DFT results

We ran r2SCAN+rVV10 on a surface Al atom (bonded to 3 O, and to Cl of the adsorbate; 0.3 Å above the adsorbate-free surface's top heavy atom) beside reacted SiCl4 (split into Cl3Si (on Al and O) and Cl (on Al)) on bare α-Al2O3(0001) (coverage 0.73 per nm²) (remark: other products may be lower) and found that its minimum bond distance r_min(Al–O) is 1.70 Å, its longest Al-O bond distance is 1.72 Å and its substrate–adsorbate bond distance d(Al–Cl) is 2.41 Å.
When an O atom (bonded to 1 In and 2 Ga; 2.82 Å from the defect) at an O vacancy holding one H (charge -1; as H on metal; the missing O was bonded to 3 In and 1 Zn; nearest metals In at 2.1 Å, Zn at 2.3 Å, In at 2.5 Å, In at 2.8 Å and Ga at 3.0 Å) in amorphous InGaZnO4 (a-InGaZnO4) is calculated with LAK on r2SCAN geometries (remark: such values missed their lab check; a learned potential made the glass; it may ionize in a larger cell; metals trap two of the electrons, and in HSE06 such forms are almost never as stable as charge +1; includes a lasting rearrangement of the glass), the ¹⁷O quadrupolar coupling constant C_Q is 4.28 MHz.
We ran r2SCAN ΔSCF on r2SCAN+rVV10 geometries on an O atom (bonded to H and C, and to Hf of the surface) of intact adsorbed HCOOH on bare monoclinic HfO2(-111) (coverage 0.76 per nm²) (remark: not checked against measurements; at best metastable, as a reacted form is lower) and found that its ΔBE(O 1s) vs. O bonded to H and C in HCOOH(g) is -2.52 eV, its initial-state part of the O 1s shift (relative to O bonded to H and C in gaseous HCOOH) is -0.31 eV and its final-state (screening) part of the O 1s shift (relative to O bonded to H and C in gaseous HCOOH) is -2.21 eV.
When the reaction H2(g) + Cl* → H* + HCl(g) (exchange with a surface group; the two bonds swap partners) at a surface Si atom on otherwise hydrogen-covered 4H-SiC(0001) (neighbouring Si site occupied by H, cell area 0.98 nm²) is calculated with transition-state theory on RPBE//r2SCAN+rVV10 (remark: not checked against measurements), the log10 of the reaction rate per free site in s⁻¹ from the gas at 1 Torr and 1100 °C is -5.5, the log10 of the reaction rate per free site in s⁻¹ from the gas at 1 Torr and 1350 °C is -3.9 and the log10 of the reaction rate per free site in s⁻¹ from the gas at 1 Torr and 1600 °C is -2.8.
When the etch step (*O)3ZrF + HF(g) → (*O)2ZrF2···*OH (HF adding across the Zr-O back bond; Zr in place of the reacting Si atom) on α-cristobalite SiO2(101) with 4.9 single silanols per nm² (1.63 nm² cell) is calculated with rev-vdW-DF2//r2SCAN+rVV10 (remark: not checked against measurements), the ΔE (separated reactants → product) is -0.79 eV and the relative energy of the product at the best site found (separated reactants as zero) is -1.26 eV.
When the ligand substitution reaction [Fe(H2O)6]³⁺ + C3H4N2 → [Fe(C3H4N2)(H2O)5]³⁺ + H2O in water (ligand, in any protonation state: pyrazole) is calculated with ωB97M-V/SMD//B3LYP-D4 with 12 explicit outer waters (remark: this method missed its lab check; the method's mean absolute error on like measurements is 1.8 log units), the common logarithm of the equilibrium binding constant at 25 °C is 1.8 and the ΔG° of reaction at 25 °C is -10.2 kJ mol⁻¹.
We ran r2SCAN ΔSCF on r2SCAN+rVV10 geometries on an F atom (bonded to 3 Ru of the surface) of reacted SF4 (split into F3S (on Ru) and F (on Ru)) on O-precovered Ru(0001) (0.25 ML, hcp sites, 2×2) (coverage 0.99 × 10¹⁴ cm⁻²) (remark: not checked against measurements; other products may be lower) and found that its ΔE_B(F 1s) vs. the mean for inequivalent S-bound F in SF4(g) after adding the work function Φ of the adsorbate-free surface is -5.71 eV, its initial-state part of the F 1s shift (relative to F bonded to S in gaseous SF4, the mean over its unlike such atoms, after adding the adsorbate-free surface's work function) is -1.52 eV and its final-state (screening) part of the F 1s shift (relative to F bonded to S in gaseous SF4, the mean over its unlike such atoms, after adding the adsorbate-free surface's work function) is -4.19 eV.
When the transition state of the gas-phase abstraction Ir(acac)(CO)2 + Cl → Ir(CH3C(O)CHC(CH2)O)(CO)2 + HCl (doublet path; acac: acetylacetonate) is calculated with ωB97X-D3(BJ), the unsigned imaginary frequency ν_i is 1136 cm^-1, the additional inter-reactant C–Cl bond distance is 2.83 Å, the Mayer bond order of the extra carbon–chlorine bond connecting the two reactant fragments is 0.13, the q_Hirshfeld (first reactant fragment) is 0.18 e and the fragment spin population of reactant 1 is 0.57.